1. amorphous In-Ga oxide (In:Ga = 1:1), O atom (bonded to 1 In and 2 Ga; 2.67 Å from the defect) at interstitial H (charge -1; as H on metal; nearest metals In at 1.8 Å, Ga at 2.9 Å, Ga at 3.0 Å, Ga at 3.2 Å and Ga at 3.3 Å): r²SCAN (remark: not checked against measurements; a learned potential made the glass; usually not the lowest form at this charge; without the cell's charged background, about 0.2 eV higher per unit of positive charge; with the core hole its sign may differ) O 1s binding energy shift in the initial-state approximation, relative to the O mean in the pristine film 0.39 eV, initial-state contribution to the O 1s binding energy shift, referenced to the same atom with no defect present -0.16 eV
2. a-InGaZnO (In:Ga:Zn = 3:2:1), O atom (bonded to 4 In; 2.75 Å from the defect) at interstitial H (charge +1; as a hydroxyl; nearest metals Ga at 2.5 Å, In at 2.6 Å, In at 2.8 Å, In at 3.1 Å and In at 3.3 Å): r²SCAN (remark: not checked against measurements; a learned potential made the glass; without the cell's charged background, about 0.2 eV higher per unit of positive charge; with the core hole its sign may differ) O 1s binding energy shift in the initial-state approximation, relative to the O mean in the pristine film 0.29 eV, initial-state contribution to the O 1s binding energy shift, referenced to the same atom with no defect present 0.18 eV
3. InGaZnO₄ quenched into the amorphous state at 3 K ps⁻¹, O atom (bonded to 1 In, 1 Ga and 2 Zn; 2.74 Å from the defect) at an O vacancy with one H 4.4 Å away (charge +1; as H on metal; the missing O was bonded to 2 Ga and 1 Zn; the metals nearest to the vacant site are Ga at 1.8 Å, Ga at 2.0 Å, Zn at 2.7 Å, Zn at 2.9 Å and Zn at 3.2 Å): r²SCAN (remark: not checked against measurements; a learned potential made the glass; without the cell's charged background, about 0.2 eV higher per unit of positive charge; with the core hole its sign may differ) O 1s binding energy shift in the initial-state approximation, relative to the O mean in the pristine film 0.29 eV, initial-state contribution to the O 1s binding energy shift, referenced to the same atom with no defect present 0.10 eV
4. amorphous oxide of In and Zn in the atomic ratio 1:2, O atom (bonded to 4 Zn; 3.41 Å from the defect) at an O vacancy (charge 0; the missing O was bonded to 2 In and 2 Zn; nearest metals Zn at 1.7 Å, In at 2.1 Å, In at 2.1 Å, Zn at 2.7 Å and Zn at 3.3 Å): r²SCAN (remark: not checked against measurements; a learned potential made the glass; it may ionize in a larger cell; with the core hole its sign may differ) O 1s binding energy shift in the initial-state approximation, relative to the O mean in the pristine film -0.18 eV, initial-state contribution to the O 1s binding energy shift, referenced to the same atom with no defect present 0.00 eV